Relaxed structures from a DFT study of these cases, among others:
- the reaction HCl(g) → HCl(surface, split or whole) on diamond(100)-(2×1), with one H on each dimer atom, after adsorbing 1.0 HCl per nm²
- the removal of one surface atom as CH2(g) on diamond(100)-(2×1), with one H on each dimer atom, after adsorbing 1.0 HCl per nm²
- the removal of one surface atom as CH(g) on diamond(100)-(2×1), with one H on each dimer atom
- the reaction HCl(g) → HCl(surface, split or whole) on diamond(100)-(2×1), with one H on each dimer atom, after adsorbing 2.0 HCl per nm²
- the removal of one surface atom as CH2(g) on diamond(100)-(2×1), with one H on each dimer atom, after adsorbing 2.0 HCl per nm²
- the removal of one surface atom as CCl2(g) on diamond(100)-(2×1), with one H on each dimer atom, after adsorbing 2.0 HCl per nm²
- the reaction HCl(g) → HCl(surface, split or whole) on diamond(100)-(2×1), with one H on each dimer atom, after adsorbing 3.0 HCl per nm²
- the removal of one surface atom as CH2(g) on diamond(100)-(2×1), with one H on each dimer atom, after adsorbing 3.0 HCl per nm²

They can include metastable forms and reference structures, such as a clean host or a free molecule. Learned potentials proposed many of the starting structures, and made any amorphous part.

The surface at one coverage (C128Cl4H36), relaxed in r2SCAN+rVV10 with the first 64 atoms held:
168
Lattice="10.0616 0 0 0 10.0616 0 0 0 28" pbc="T T F"
H 0 0.053 2.001
H 2.515 0.054 2
H 5.031 0.055 2
H 7.546 0.054 2
H 0 2.539 2.028
H 2.516 2.54 2.028
H 5.031 2.541 2.029
H 7.546 2.54 2.028
H 0 5.085 2
H 2.516 5.085 2
H 5.031 5.085 2.001
H 7.546 5.085 2
H 0 7.57 2.028
H 2.517 7.57 2.029
H 5.031 7.57 2.028
H 7.544 7.57 2.029
C 0 0.473 3.012
C 2.515 0.473 3.011
C 5.031 0.474 3.012
C 7.546 0.473 3.011
C 0 2.096 3.029
C 2.515 2.097 3.029
C 5.031 2.097 3.03
C 7.546 2.097 3.029
C 0 5.504 3.012
C 2.515 5.504 3.012
C 5.031 5.504 3.012
C 7.546 5.504 3.012
C 0 7.127 3.03
C 2.516 7.127 3.03
C 5.031 7.127 3.029
C 7.546 7.127 3.03
C 1.258 0.11 3.818
C 3.773 0.11 3.818
C 6.288 0.11 3.818
C 8.804 0.11 3.818
C 1.258 2.446 3.843
C 3.773 2.446 3.844
C 6.289 2.446 3.844
C 8.804 2.446 3.843
C 1.258 5.141 3.818
C 3.773 5.141 3.819
C 6.288 5.141 3.819
C 8.804 5.141 3.818
C 1.258 7.477 3.843
C 3.774 7.477 3.843
C 6.288 7.477 3.843
C 8.804 7.477 3.843
C 1.258 3.808 4.638
C 3.773 3.808 4.638
C 6.289 3.808 4.638
C 8.804 3.808 4.638
C 1.258 8.839 4.638
C 3.773 8.839 4.638
C 6.288 8.839 4.638
C 8.804 8.839 4.638
C 1.258 1.258 4.823
C 3.773 1.258 4.823
C 6.288 1.258 4.823
C 8.804 1.258 4.823
C 1.258 6.289 4.823
C 3.773 6.289 4.824
C 6.288 6.289 4.824
C 8.804 6.289 4.823
C 2.517 3.807 5.559
C 5.04 3.805 5.565
C 7.545 3.807 5.569
C 10.052 3.804 5.561
C 0.009 8.836 5.564
C 2.514 8.838 5.569
C 5.021 8.835 5.562
C 7.547 8.838 5.558
C 2.515 1.262 5.672
C 5.039 1.264 5.674
C 7.546 1.262 5.68
C 10.053 1.264 5.675
C 0.009 6.295 5.673
C 2.516 6.292 5.68
C 5.022 6.294 5.675
C 7.546 6.292 5.672
C 0 0.005 6.55
C 5.031 0.005 6.542
C 2.515 2.556 6.452
C 5.051 2.554 6.476
C 7.546 2.554 6.479
C 10.041 2.553 6.474
C 0 5.036 6.542
C 0.02 7.584 6.476
C 2.515 7.585 6.479
C 5.01 7.584 6.474
C 7.546 7.587 6.452
C 2.514 0.01 6.561
C 7.548 0.001 6.559
C 2.517 5.032 6.56
C 5.031 5.036 6.55
C 7.545 5.04 6.561
C 1.247 2.556 7.299
C 3.785 2.554 7.305
C 6.278 7.587 7.299
C 8.816 7.585 7.305
C 6.33 2.551 7.369
C 8.76 2.556 7.365
C 1.299 7.582 7.369
C 3.729 7.587 7.365
C 1.236 0.02 7.473
C 3.792 0.017 7.461
C 1.24 5.022 7.46
C 3.796 5.028 7.473
C 8.823 5.048 7.461
C 6.266 5.051 7.474
C 6.271 10.052 7.46
C 8.827 10.059 7.472
C 6.293 1.309 8.301
C 8.8 1.325 8.312
C 1.246 1.376 8.277
C 3.777 1.366 8.271
C 1.249 3.702 8.29
C 3.777 3.704 8.311
C 6.3 3.755 8.342
C 8.803 3.758 8.322
C 1.262 6.34 8.301
C 3.769 6.356 8.312
C 6.277 6.407 8.277
C 8.808 6.396 8.271
C 6.28 8.733 8.29
C 8.808 8.735 8.31
C 1.269 8.786 8.342
C 3.772 8.789 8.322
C 2.512 1.741 9.074
C 5.032 1.686 9.095
C 10.059 1.73 9.108
C 2.508 3.317 9.089
C 5.035 3.316 9.114
C 0 3.359 9.115
C 0.001 6.717 9.095
C 5.028 6.761 9.108
C 7.542 6.772 9.074
C 0.004 8.346 9.114
C 7.538 8.348 9.089
C 5.031 8.39 9.115
C 7.542 1.183 9.174
C 7.561 3.886 9.197
C 2.511 6.214 9.174
C 2.53 8.917 9.198
H 7.545 0.202 9.608
H 7.562 4.864 9.639
H 2.514 5.233 9.609
H 2.531 9.895 9.639
H 0.029 1.317 10.115
H 5.006 1.266 10.102
H 2.51 1.39 10.104
H 7.529 1.8 10.053
H 7.579 3.267 10.072
H 2.495 3.656 10.123
H 0.026 3.774 10.127
H 5.059 6.348 10.115
H 10.036 6.297 10.102
H 7.541 6.421 10.104
H 2.498 6.831 10.053
H 2.548 8.298 10.072
H 7.526 8.687 10.122
H 5.057 8.805 10.127
Cl 5.012 3.902 10.85
Cl 10.04 8.931 10.85
H 4.122 2.196 12.072
H 9.116 7.234 12.071
Cl 3.623 1.149 12.653
Cl 8.598 6.198 12.654

The surface at one coverage (C128Cl4H36), relaxed in r2SCAN+rVV10 with the first 64 atoms held:
168
Lattice="10.0616 0 0 0 10.0616 0 0 0 28" pbc="T T F"
H 0 0.053 2.001
H 2.515 0.054 2
H 5.031 0.055 2
H 7.546 0.054 2
H 0 2.539 2.028
H 2.516 2.54 2.028
H 5.031 2.541 2.029
H 7.546 2.54 2.028
H 0 5.085 2
H 2.516 5.085 2
H 5.031 5.085 2.001
H 7.546 5.085 2
H 0 7.57 2.028
H 2.517 7.57 2.029
H 5.031 7.57 2.028
H 7.544 7.57 2.029
C 0 0.473 3.012
C 2.515 0.473 3.011
C 5.031 0.474 3.012
C 7.546 0.473 3.011
C 0 2.096 3.029
C 2.515 2.097 3.029
C 5.031 2.097 3.03
C 7.546 2.097 3.029
C 0 5.504 3.012
C 2.515 5.504 3.012
C 5.031 5.504 3.012
C 7.546 5.504 3.012
C 0 7.127 3.03
C 2.516 7.127 3.03
C 5.031 7.127 3.029
C 7.546 7.127 3.03
C 1.258 0.11 3.818
C 3.773 0.11 3.818
C 6.288 0.11 3.818
C 8.804 0.11 3.818
C 1.258 2.446 3.843
C 3.773 2.446 3.844
C 6.289 2.446 3.844
C 8.804 2.446 3.843
C 1.258 5.141 3.818
C 3.773 5.141 3.819
C 6.288 5.141 3.819
C 8.804 5.141 3.818
C 1.258 7.477 3.843
C 3.774 7.477 3.843
C 6.288 7.477 3.843
C 8.804 7.477 3.843
C 1.258 3.808 4.638
C 3.773 3.808 4.638
C 6.289 3.808 4.638
C 8.804 3.808 4.638
C 1.258 8.839 4.638
C 3.773 8.839 4.638
C 6.288 8.839 4.638
C 8.804 8.839 4.638
C 1.258 1.258 4.823
C 3.773 1.258 4.823
C 6.288 1.258 4.823
C 8.804 1.258 4.823
C 1.258 6.289 4.823
C 3.773 6.289 4.824
C 6.288 6.289 4.824
C 8.804 6.289 4.823
C 0.005 3.807 5.557
C 2.515 3.808 5.564
C 5.025 3.807 5.557
C 7.546 3.808 5.558
C 2.516 8.839 5.563
C 5.035 8.836 5.57
C 7.546 8.838 5.568
C 10.058 8.837 5.57
C 0.004 1.262 5.667
C 2.515 1.261 5.673
C 5.027 1.262 5.667
C 7.546 1.262 5.67
C 2.515 6.291 5.677
C 5.034 6.293 5.682
C 7.546 6.293 5.679
C 10.058 6.294 5.682
C 0.004 2.555 6.448
C 5.027 2.555 6.449
C 7.546 2.556 6.449
C 2.515 2.555 6.455
C 2.515 7.586 6.46
C 5.047 7.583 6.485
C 7.546 7.586 6.478
C 10.045 7.583 6.485
C 0.004 0.013 6.555
C 2.516 0.008 6.566
C 5.027 0.013 6.556
C 7.546 0.011 6.559
C 0.007 5.032 6.559
C 2.515 5.039 6.573
C 5.024 5.032 6.559
C 7.546 5.034 6.559
C 1.258 2.556 7.304
C 3.773 2.556 7.304
C 6.283 2.558 7.295
C 8.81 2.558 7.295
C 1.257 7.592 7.318
C 3.774 7.591 7.317
C 6.332 7.588 7.368
C 8.76 7.588 7.368
C 1.256 0.011 7.486
C 3.775 0.011 7.486
C 6.269 0.021 7.468
C 8.824 0.021 7.468
C 1.261 5.034 7.499
C 3.769 5.034 7.499
C 6.267 5.025 7.468
C 8.825 5.025 7.468
C 1.257 1.367 8.282
C 3.774 1.367 8.282
C 6.282 1.374 8.271
C 8.811 1.374 8.271
C 1.26 3.699 8.314
C 3.771 3.699 8.314
C 6.28 3.702 8.296
C 8.812 3.702 8.296
C 1.251 6.397 8.307
C 3.78 6.397 8.307
C 6.293 6.353 8.304
C 8.799 6.353 8.305
C 1.253 8.746 8.312
C 3.778 8.745 8.311
C 6.293 8.789 8.332
C 8.8 8.789 8.331
C 0 1.718 9.095
C 2.515 1.71 9.094
C 5.031 1.718 9.095
C 7.546 1.746 9.072
C 0 3.34 9.115
C 2.515 3.324 9.119
C 5.031 3.339 9.115
C 7.546 3.322 9.087
C 2.515 6.788 9.091
C 5.043 6.751 9.114
C 10.05 6.75 9.114
C 2.517 8.404 9.11
C 5.035 8.387 9.13
C 10.057 8.387 9.128
C 7.545 6.22 9.17
C 7.547 8.923 9.198
H 7.546 5.239 9.607
H 7.546 9.903 9.633
H 7.546 6.842 10.043
H 2.515 1.266 10.095
H 5.038 1.272 10.094
H 10.056 1.273 10.096
H 7.543 1.394 10.103
H 2.515 3.722 10.132
H 7.546 3.661 10.124
H 5.035 3.76 10.125
H 10.057 3.761 10.126
H 5.034 6.324 10.118
H 10.057 6.323 10.118
H 7.549 8.304 10.076
H 0.016 8.798 10.142
H 2.522 8.815 10.12
H 5.013 8.796 10.144
Cl 2.52 6.163 10.832
H 1.938 7.793 12.051
Cl 6.356 0.062 12.581
H 7.114 9.077 12.643
Cl 8.47 7.175 12.77
H 9.6 7.828 12.82
Cl 1.52 8.78 12.814

The surface at one coverage (C128Cl6H38), relaxed in r2SCAN+rVV10 with the first 64 atoms held:
172
Lattice="10.0616 0 0 0 10.0616 0 0 0 28" pbc="T T F"
H 0 0.053 2.001
H 2.515 0.054 2
H 5.031 0.055 2
H 7.546 0.054 2
H 0 2.539 2.028
H 2.516 2.54 2.028
H 5.031 2.541 2.029
H 7.546 2.54 2.028
H 0 5.085 2
H 2.516 5.085 2
H 5.031 5.085 2.001
H 7.546 5.085 2
H 0 7.57 2.028
H 2.517 7.57 2.029
H 5.031 7.57 2.028
H 7.544 7.57 2.029
C 0 0.473 3.012
C 2.515 0.473 3.011
C 5.031 0.474 3.012
C 7.546 0.473 3.011
C 0 2.096 3.029
C 2.515 2.097 3.029
C 5.031 2.097 3.03
C 7.546 2.097 3.029
C 0 5.504 3.012
C 2.515 5.504 3.012
C 5.031 5.504 3.012
C 7.546 5.504 3.012
C 0 7.127 3.03
C 2.516 7.127 3.03
C 5.031 7.127 3.029
C 7.546 7.127 3.03
C 1.258 0.11 3.818
C 3.773 0.11 3.818
C 6.288 0.11 3.818
C 8.804 0.11 3.818
C 1.258 2.446 3.843
C 3.773 2.446 3.844
C 6.289 2.446 3.844
C 8.804 2.446 3.843
C 1.258 5.141 3.818
C 3.773 5.141 3.819
C 6.288 5.141 3.819
C 8.804 5.141 3.818
C 1.258 7.477 3.843
C 3.774 7.477 3.843
C 6.288 7.477 3.843
C 8.804 7.477 3.843
C 1.258 3.808 4.638
C 3.773 3.808 4.638
C 6.289 3.808 4.638
C 8.804 3.808 4.638
C 1.258 8.839 4.638
C 3.773 8.839 4.638
C 6.288 8.839 4.638
C 8.804 8.839 4.638
C 1.258 1.258 4.823
C 3.773 1.258 4.823
C 6.288 1.258 4.823
C 8.804 1.258 4.823
C 1.258 6.289 4.823
C 3.773 6.289 4.824
C 6.288 6.289 4.824
C 8.804 6.289 4.823
C 2.514 3.807 5.559
C 5.04 3.804 5.562
C 7.548 3.807 5.569
C 10.052 3.805 5.564
C 0.01 8.835 5.562
C 2.517 8.838 5.569
C 5.021 8.835 5.564
C 7.545 8.838 5.559
C 2.515 1.262 5.672
C 5.039 1.264 5.675
C 7.546 1.261 5.68
C 10.053 1.264 5.673
C 0.009 6.295 5.675
C 2.515 6.292 5.68
C 5.022 6.294 5.674
C 7.546 6.292 5.672
C 0 0.005 6.542
C 5.03 0.005 6.549
C 2.516 2.556 6.453
C 5.051 2.553 6.474
C 7.547 2.554 6.479
C 10.042 2.553 6.476
C -0.001 5.036 6.549
C 5.031 5.035 6.543
C 0.021 7.584 6.474
C 2.516 7.585 6.479
C 5.011 7.584 6.476
C 7.546 7.587 6.453
C 2.517 0.01 6.561
C 7.545 0.001 6.559
C 2.514 5.032 6.559
C 7.547 5.04 6.561
C 1.246 2.554 7.305
C 3.783 2.556 7.299
C 6.277 7.585 7.305
C 8.814 7.587 7.299
C 6.332 2.556 7.365
C 8.764 2.55 7.368
C 1.301 7.587 7.365
C 3.733 7.581 7.369
C 1.239 0.017 7.461
C 3.795 0.02 7.473
C 1.234 5.028 7.471
C 3.791 5.021 7.46
C 6.27 5.048 7.461
C 8.826 5.051 7.473
C 6.265 10.059 7.471
C 8.822 10.052 7.46
C 6.292 1.324 8.309
C 8.799 1.309 8.302
C 1.254 1.366 8.271
C 3.784 1.376 8.278
C 1.254 3.704 8.31
C 3.781 3.702 8.291
C 6.29 3.758 8.322
C 8.793 3.755 8.342
C 3.768 6.34 8.302
C 1.261 6.355 8.31
C 6.285 6.397 8.272
C 8.815 6.407 8.278
C 6.285 8.735 8.31
C 8.812 8.733 8.29
C 1.259 8.789 8.322
C 3.762 8.786 8.342
C 0 1.685 9.095
C 2.518 1.743 9.076
C 5.034 1.73 9.108
C 2.524 3.319 9.09
C 10.057 3.315 9.112
C 5.031 3.358 9.115
C 5.031 6.716 9.095
C 0.003 6.761 9.108
C 7.549 6.774 9.076
C 5.026 8.346 9.112
C 7.554 8.35 9.089
C 0 8.389 9.115
C 7.548 1.185 9.171
C 7.533 3.887 9.196
C 2.517 6.216 9.171
C 2.502 8.918 9.196
H 7.545 0.209 9.617
H 7.534 4.866 9.634
H 2.515 5.239 9.616
H 2.503 9.896 9.634
H 7.553 1.807 10.044
H 2.522 6.837 10.045
H 0.033 1.266 10.103
H 5.006 1.318 10.115
H 2.515 1.392 10.107
H 7.512 3.273 10.076
H 2.537 3.66 10.122
H 5.005 3.772 10.128
H 5.064 6.297 10.104
H 10.036 6.349 10.115
H 7.546 6.423 10.107
H 2.481 8.304 10.075
H 7.568 8.691 10.122
H 10.036 8.803 10.128
Cl 0.037 3.904 10.851
Cl 5.068 8.935 10.851
H 9.081 2.372 12.065
H 4.06 7.398 12.065
Cl 6.846 5.046 12.561
Cl 1.785 10.051 12.552
Cl 8.55 1.394 12.748
Cl 3.535 6.417 12.748
H 0.587 0.432 12.771
H 5.644 5.478 12.778

The surface at one coverage (C128Cl6H38), relaxed in r2SCAN+rVV10 with the first 64 atoms held:
172
Lattice="10.0616 0 0 0 10.0616 0 0 0 28" pbc="T T F"
H 0 0.053 2.001
H 2.515 0.054 2
H 5.031 0.055 2
H 7.546 0.054 2
H 0 2.539 2.028
H 2.516 2.54 2.028
H 5.031 2.541 2.029
H 7.546 2.54 2.028
H 0 5.085 2
H 2.516 5.085 2
H 5.031 5.085 2.001
H 7.546 5.085 2
H 0 7.57 2.028
H 2.517 7.57 2.029
H 5.031 7.57 2.028
H 7.544 7.57 2.029
C 0 0.473 3.012
C 2.515 0.473 3.011
C 5.031 0.474 3.012
C 7.546 0.473 3.011
C 0 2.096 3.029
C 2.515 2.097 3.029
C 5.031 2.097 3.03
C 7.546 2.097 3.029
C 0 5.504 3.012
C 2.515 5.504 3.012
C 5.031 5.504 3.012
C 7.546 5.504 3.012
C 0 7.127 3.03
C 2.516 7.127 3.03
C 5.031 7.127 3.029
C 7.546 7.127 3.03
C 1.258 0.11 3.818
C 3.773 0.11 3.818
C 6.288 0.11 3.818
C 8.804 0.11 3.818
C 1.258 2.446 3.843
C 3.773 2.446 3.844
C 6.289 2.446 3.844
C 8.804 2.446 3.843
C 1.258 5.141 3.818
C 3.773 5.141 3.819
C 6.288 5.141 3.819
C 8.804 5.141 3.818
C 1.258 7.477 3.843
C 3.774 7.477 3.843
C 6.288 7.477 3.843
C 8.804 7.477 3.843
C 1.258 3.808 4.638
C 3.773 3.808 4.638
C 6.289 3.808 4.638
C 8.804 3.808 4.638
C 1.258 8.839 4.638
C 3.773 8.839 4.638
C 6.288 8.839 4.638
C 8.804 8.839 4.638
C 1.258 1.258 4.823
C 3.773 1.258 4.823
C 6.288 1.258 4.823
C 8.804 1.258 4.823
C 1.258 6.289 4.823
C 3.773 6.289 4.824
C 6.288 6.289 4.824
C 8.804 6.289 4.823
C 0 3.808 5.575
C 2.513 3.806 5.567
C 5.031 3.807 5.558
C 7.549 3.806 5.567
C 0 8.841 5.562
C 2.518 8.839 5.56
C 5.031 8.838 5.56
C 7.544 8.839 5.56
C 0 1.268 5.689
C 2.51 1.262 5.679
C 5.031 1.257 5.667
C 7.551 1.262 5.678
C 0 6.29 5.675
C 2.522 6.294 5.668
C 5.031 6.291 5.672
C 7.54 6.294 5.668
C 5.031 2.548 6.441
C 0 2.566 6.496
C 2.505 2.551 6.475
C 7.557 2.55 6.474
C 0 7.588 6.451
C 2.518 7.585 6.453
C 5.031 7.585 6.454
C 7.543 7.585 6.452
C 0 0.01 6.572
C 2.516 0.003 6.563
C 5.031 0.004 6.561
C 7.546 0.003 6.562
C 0 5.033 6.571
C 2.528 5.047 6.554
C 5.031 5.041 6.563
C 7.533 5.048 6.553
C 3.78 2.548 7.295
C 6.283 2.548 7.294
C 1.26 7.588 7.299
C 3.777 7.59 7.307
C 6.284 7.59 7.308
C 8.802 7.589 7.299
C 1.233 2.565 7.376
C 8.83 2.565 7.375
C 1.27 0.002 7.49
C 3.773 0.006 7.483
C 6.289 0.006 7.483
C 8.792 0.002 7.488
C 3.786 5.034 7.489
C 6.276 5.034 7.489
C 1.294 5.053 7.475
C 8.766 5.053 7.472
C 1.264 1.35 8.33
C 8.798 1.349 8.328
C 3.78 1.36 8.273
C 6.283 1.361 8.273
C 3.809 3.691 8.297
C 6.253 3.69 8.296
C 1.384 3.764 8.314
C 8.677 3.765 8.31
C 1.266 6.399 8.265
C 3.77 6.395 8.297
C 6.291 6.395 8.298
C 8.795 6.399 8.265
C 1.26 8.727 8.312
C 3.771 8.741 8.305
C 6.291 8.742 8.306
C 8.802 8.727 8.31
C 2.546 1.717 9.108
C 5.032 1.704 9.085
C 7.517 1.717 9.107
C 2.6 3.349 9.109
C 5.032 3.318 9.101
C 7.463 3.35 9.108
H 0.643 3.8 9.073
H 9.421 3.807 9.064
C 0 6.719 9.072
C 2.509 6.753 9.098
C 5.031 6.784 9.088
C 7.553 6.754 9.097
C 0 8.328 9.116
C 2.516 8.372 9.118
C 5.03 8.399 9.106
C 7.547 8.375 9.116
C 10.06 1.283 9.228
H 0.003 0.273 9.608
H 2.592 1.287 10.112
H 5.033 1.269 10.089
H 7.473 1.289 10.112
H 5.034 3.721 10.111
H 2.632 3.776 10.117
H 7.431 3.771 10.117
H 0.001 6.276 10.073
H 2.49 6.317 10.096
H 7.571 6.311 10.095
H 2.517 8.787 10.129
H 5.025 8.806 10.12
H 7.55 8.794 10.125
H 0 8.671 10.152
C 10.055 2.088 10.54
H 0.912 2.631 10.734
H 9.206 2.751 10.667
Cl 5.018 6.154 10.815
Cl 9.923 0.967 11.986
H 5.984 7.653 12.048
H 7.896 1.745 12.635
Cl 3.405 0.27 12.718
Cl 1.341 7.333 12.712
H 2.07 8.402 12.731
Cl 6.744 2.331 12.755
Cl 6.51 8.603 12.78
H 4.582 9.784 12.811
